DFT results

Within evGW0@PBEsol, F6RhSb [R-3, rhombohedral] is found to have a computed smallest direct gap of 3.847 eV. Within OFR2, Lu4NO3 [Pm-3m] is found to have a formation energy of -2.63 eV/atom.